Sb2SeTe2, two-dimensional crystal, +0.5% equibiaxial in-plane strain; SevenNet-l3i5 (machine-learned potential); softest optical mode frequency at q = 0 (negative if unstable): 31.41 cm⁻¹